Computed values

At the r2SCAN on HSE06 geometries level, a nearest-neighbor La_Zr–W_Hf pair in ordered Hf0.5Zr0.5O2 (No. 7) (polar orthorhombic phase, Hf and Zr in alternate (001) planes, charge 0, spin 1/2, about C1 symmetry, nucleus: O with 1 W at 1.98 Å, 2 Zr at 2.15 to 2.27 Å and 1 Hf at 2.38 Å, 1.98 Å from the atom with the most spin) shows a nuclear quadrupole coupling constant of ¹⁷O of -2.52 MHz and a site spin magnetisation (Voronoi-cell integration) of 0.028 electrons.
At the HSE06 level, a nearest-neighbor Mg_Ga–S_O pair in β-Ga2O3 (charge 0, spin 1/2, on the O site with 3 Ga at a mean 1.91 Å and the Ga site with 6 O at a mean 2.00 Å, about C1 symmetry, nucleus: O with 3 Ga at 1.86 to 2.03 Å and 1 Mg at 2.14 Å, 2.98 Å from the atom with the most spin) (remark: this charge is never the stable one; the sign means little, as η is near 1) shows a nuclear quadrupole coupling constant of ¹⁷O of 3.15 MHz and a quadrupole asymmetry parameter of 0.92.
At the r2SCAN on HSE06 geometries level, a nearest-neighbor Al_Hf–Cu_i pair in baddeleyite-type HfO2 (charge -1, spin 1/2, about C1 symmetry, nucleus: O with 1 Al at 1.89 Å, 1 Cu at 1.95 Å and 2 Hf at 2.12 to 2.16 Å, 1.95 Å from the atom with the most spin) (remark: this charge is never the stable one; the sign means little, as η is near 1) shows a nuclear quadrupole coupling constant of ¹⁷O of -2.04 MHz.
At the r2SCAN on HSE06 geometries level, a nearest-neighbor Ge_Al–N_O pair in α-Al2O3 (No. 167) (charge +1, spin 1/2, about C1 symmetry, nucleus: O with 4 Al at 1.85 to 1.99 Å, 2.73 Å from the atom with the most spin) shows a nuclear quadrupole coupling constant of ¹⁷O of 2.28 MHz and a site spin magnetisation (Voronoi-cell integration) of 0.014 electrons.
At the r2SCAN on HSE06 geometries level, a nearest-neighbor B_Mg–B_Mg pair in periclase (MgO) (charge +1, spin 1/2, about C2 symmetry, nucleus: O with 6 Mg at 2.01 to 2.13 Å, 4.05 Å from the atom with the most spin, mean of 2 alike) (remark: this charge is never the stable one) shows a nuclear quadrupole coupling constant of ¹⁷O of -0.27 MHz and a site spin magnetisation (Voronoi-cell integration) of 0.002 electrons.
According to r2SCAN on HSE06 geometries, a nearest-neighbor La_Hf–La_Hf pair in HfSiO4 (No. 141) (charge 0, spin 1, about C1 symmetry, nucleus: O with 1 Si at 1.65 Å and 1 Hf at 2.09 Å, with the most spin) (remark: the defect's images may have set the spin's place) has a nuclear quadrupole coupling constant of ¹⁷O of -7.82 MHz and a site spin magnetisation (Voronoi-cell integration) of 0.498 electrons.
According to r2SCAN on HSE06 geometries, the Pt_Zr defect in m-ZrO2 (charge -3, spin 1/2, about C1 symmetry, nucleus: O with 4 Zr at 2.10 to 2.30 Å, 4.63 Å from the atom with the most spin) (remark: this charge is never the stable one) has a nuclear quadrupole coupling constant of ¹⁷O of -0.74 MHz and a site spin magnetisation (Voronoi-cell integration) of 0.009 electrons.